Simulation summary

(001) CaAg2F8 surface in #124 / DFT-r2SCAN / surface energy: 0.42 J/m2
(21-31) Co3Pd3GeSi2 surface in #189 / DFT-r2SCAN / surface energy: 1.54 J/m2